Calculated properties

With r2SCAN+rVV10, we obtain for a surface N atom (bonded to 3 Al, and to Hf of the adsorbate; 0.1 Å above the adsorbate-free surface's top heavy atom) beside adsorbed HfCp(NMe2)3 (with a ligand detached from its metal) on clean (10-10) surface of AlN (adsorbate coverage of 0.59 per nm²) (remark: partly dissociated, with a bond stretched by over 18%; at best metastable, as a reacted form is lower) a shortest bond length N-Al of 1.86 Å, a longest bond length N-Al of 1.91 Å and a bond length N-Hf (to the adsorbate) of 2.37 Å.